Simulation summary

- PdNi in Pm-3m: r2SCAN+rVV10 volume 12.8 Å³/atom